{"compound": "(110)-oriented BaTiO₃/BaSnO₃ perovskite superlattice", "system": "3 and 1 cation planes in turn, stress-free, space group Pmm2", "method": "r²SCAN+rVV10", "remark": "not checked against measurements", "mean barium–ligand distance [Å]": 2.850, "shortest Ba–ligand distance [Å]": 2.790, "effective coordination number of Ba": 11.9, "maximum barium offset with respect to its site in the ideal structure [Å]": 0.10, "mean titanium–ligand distance [Å]": 1.955, "shortest Ti–ligand distance [Å]": 1.823}
{"compound": "perovskite-phase BaTiO₃ with La occupying 1 of the Ba sites and N occupying 1 of the O sites in 8 formula units", "system": "lowest in energy of the arrangements tried, relaxed to σij = 0, Cm space group", "method": "r²SCAN+rVV10", "remark": "not checked against measurements", "mean barium–ligand distance [Å]": 2.830, "shortest Ba–ligand distance [Å]": 2.740, "effective coordination number of Ba": 11.9, "maximum barium offset with respect to its site in the ideal structure [Å]": 0.11, "mean lanthanum–ligand distance [Å]": 2.727, "shortest La–ligand distance [Å]": 2.584}